Computed values

With LDA, we obtain for rutile-structured TiO2 ((100)-oriented film under 0% biaxial strain, space group P42/mnm) (remark: not checked against measurements) an energy of the strained cell relative to the stress-free cell of 0.0 meV per formula unit and an average in-plane normal stress (positive in tension) of 0.0 GPa.